Computed values

r²SCAN run on RuNi4Al5 (P4/mmm, tetragonal) finished: energy of formation = -0.71 eV per atom
PET-OMAD-S (machine-learned potential) run on NbMo5 (P-3m1, trigonal) finished: energy of formation = -0.05 eV per atom
GGA-PBEsol run on Ba2Au5BiSb2 (P-4m2, tetragonal) finished: energy of formation = -0.42 eV per atom
GGA-PBEsol run on CaPd2SiP (I4mm, tetragonal) finished: energy of formation = -0.91 eV per atom
GGA-PBEsol run on In2GaBP4 (I-42m, tetragonal) finished: energy of formation = -0.15 eV per atom
GGA-PBEsol run on BaCaSn2O6 (P4/mmm, tetragonal) finished: energy of formation = -2.26 eV per atom
GGA-PBEsol run on Co8ZnInAl6 (Fmmm, orthorhombic) finished: energy of formation = -0.44 eV per atom
HSE run on BaSr2CaTe4 (P2/m) (remark: doubtful: it includes the strain energy of another functional's geometry) finished: energy of formation = -1.92 eV per atom
r2SCAN+rVV10 run on W4SeTe7 (P3m1, trigonal) finished: energy of formation = -0.13 eV per atom
HSE run on LaLi3Al2 (P6/mmm, hexagonal) finished: energy of formation = -0.13 eV per atom
HSE run on Hf3NiP (Cmcm, orthorhombic) finished: energy of formation = -0.73 eV per atom
HSE run on AgNi3Al4 (P4/mmm) finished: energy of formation = -0.52 eV per atom
r²SCAN run on LaMnRuP2 (C2, monoclinic) finished: energy of formation = -0.99 eV per atom
rev-vdW-DF2 run on Sb4Se3 (R-3m, rhombohedral) finished: energy of formation = -0.19 eV per atom
PET-OMAD-S (machine-learned potential) run on Sr6As3P (Cm) finished: energy of formation = -1.10 eV per atom
r²SCAN run on AgAlSnSe4 (I-4, tetragonal) finished: energy of formation = -0.60 eV per atom